First-principles data

| Formula | Space group | Functional | Result |
|---|---|---|---|
| Sr$_{2}$AgCdSnBi | P3m1 | r2SCAN | formation energy from the elements -0.6 eV per atom |
| Ba$_{2}$Ir$_{2}$S$_{5}$ | P2/c | r2SCAN | average volume per atom 23 A^3/atom |
| Bi8Te3 | R-3m | HSE06 with spin-orbit coupling | SOC-induced band gap narrowing (HSE06) 0.00 eV; non-SOC HSE06 bandgap 0.00 eV |
| Rb2SiF6 | Fm-3m | r²SCAN+rVV10 | net magnetization 0.0 μB/atom |
| MnScN$_{2}$ | P2$_{1}$/c | r2SCAN | formation energy from the elements -1.4 eV per atom |
| TaWMn$_{4}$AlSn | R3m | r²SCAN+rVV10 | average volume per atom 15 A^3/atom |
| FePdSb4 | P21/c | r²SCAN+rVV10 | formation energy from the elements -0.1 eV per atom |
| Cs$_{2}$Fe$_{2}$HfO$_{3}$(PO$_{4}$)$_{2}$ | R32 | r²SCAN+U | bulk modulus 81 GPa |